Simulation summary

When the (310) surface of orthorhombic Y6Ni2Rh (Immm, orthorhombic) (no spin) is calculated with DFT-r2SCAN, the E_surf is 1.21 J/m².
We ran DFT-r2SCAN on the (22-1) surface of Ti5O2 (C2/c) and found that its E_surf is 2.03 J/m².
We ran DFT-r2SCAN on the (001) surface of orthorhombic Ca5Al6O14 (pentacalcium trialuminate) (Cmc21, orthorhombic) (remark: may be polar) and found that its E_surf is 1.46 J/m².
We ran r²SCAN+U on the (100) surface of orthorhombic MnSnF4 (Cmc21, orthorhombic) and found that its E_surf is 0.31 J/m².
We ran r²SCAN+rVV10 on the (116) surface of chalcopyrite ZnSnP2 (I-42d) and found that its E_surf is 1.05 J/m².
We ran DFT-r2SCAN on the (100) surface of rock-salt scandium monosulfide and found that its E_surf is 0.59 J/m².
We ran r²SCAN+rVV10 on the (110) surface of orthorhombic Hg2CdSe2S (Cmc21, orthorhombic) and found that its E_surf is 0.33 J/m².
We ran DFT-r2SCAN on the (031) surface of orthorhombic Fe13Pt3 (Amm2, orthorhombic) and found that its E_surf is 2.39 J/m².
We ran DFT-r2SCAN on the (010) surface of orthorhombic ZnAlON (Pmc21, orthorhombic) and found that its E_surf is 1.75 J/m².
When the (010) surface of orthorhombic KCuSe2 (Pmmm, orthorhombic) is calculated with r²SCAN+rVV10, the E_surf is 0.36 J/m².
When the (100) surface of orthorhombic TaCoNi2 (Amm2, orthorhombic) is calculated with DFT-r2SCAN, the E_surf is 2.54 J/m².
When the (110) surface of tetragonal Zr3Ir (I-42m, tetragonal) is calculated with DFT-r2SCAN, the E_surf is 1.72 J/m².
When the (001) surface of orthorhombic Ti4CN2 (Cmcm, orthorhombic) is calculated with DFT-r2SCAN, the E_surf is 2.06 J/m².
When the (11-23) surface of ferroelectric lithium niobate (R3c, rhombohedral) is calculated with DFT-r2SCAN, the E_surf is 1.18 J/m².
When the (100) surface of orthorhombic Ba2CdTe3 (Pnma, orthorhombic) is calculated with DFT-r2SCAN, the E_surf is 0.42 J/m².
When the (11-22) surface of hexagonal Mg9Si5 (P63/m, hexagonal) is calculated with DFT-r2SCAN, the E_surf is 0.95 J/m².
We ran DFT-r2SCAN on the (102) surface of tetragonal BaPt2As2 (P4/nmm, tetragonal) and found that its E_surf is 0.55 J/m².
We ran DFT-r2SCAN on the (001) surface of TbMn2Ge2 (I4/mmm) and found that its E_surf is 1.25 J/m².
When the (10-11) surface of trigonal Ta3Fe8Ga (P3m1, trigonal) is calculated with DFT-r2SCAN, the E_surf is 2.61 J/m².
When the (101) surface of monoclinic Y3Zr2N4 (C2/m, monoclinic) is calculated with DFT-r2SCAN, the E_surf is 1.43 J/m².
We ran r²SCAN+rVV10 on the (111) surface of Mg2Si5N8 (Cc) (remark: may be polar) and found that its E_surf is 2.48 J/m².
We ran DFT-r2SCAN on the (001) surface of Ba2OTe (P4/nmm) and found that its E_surf is 0.21 J/m².
We ran DFT-r2SCAN on the (323) surface of orthorhombic Ti6MnRu5 (Immm, orthorhombic) (no spin) and found that its E_surf is 3.05 J/m².
When the (001) surface of monoclinic LiBH3 (C2/m, monoclinic) is calculated with DFT-r2SCAN, the E_surf is 0.21 J/m².
When the (210) surface of C15 CaAl2 (Fd-3m, cubic) is calculated with DFT-r2SCAN, the E_surf is 1.08 J/m².
We ran DFT-r2SCAN on the (103) surface of orthorhombic Ta2CoB2 (Immm, orthorhombic) and found that its E_surf is 3.53 J/m².
When the (10-13) surface of hexagonal HfAuGa (P-6m2, hexagonal) is calculated with DFT-r2SCAN, the E_surf is 1.66 J/m².
When the (01-12) surface of trigonal Li3YBi2 (P-3m1, trigonal) is calculated with r²SCAN+rVV10, the E_surf is 0.67 J/m².
We ran DFT-r2SCAN on the (114) surface of tetragonal CoPd7 (I4/mmm, tetragonal) and found that its E_surf is 1.56 J/m².
When the (110) surface of zinc-blende cadmium telluride is calculated with r²SCAN+rVV10, the E_surf is 0.37 J/m².
When the (001) surface of tetragonal FeCo3Ni3 (I4mm, tetragonal) is calculated with DFT-r2SCAN, the E_surf is 2.45 J/m².
We ran DFT-r2SCAN on the (112) surface of L10 TiRh and found that its E_surf is 2.00 J/m².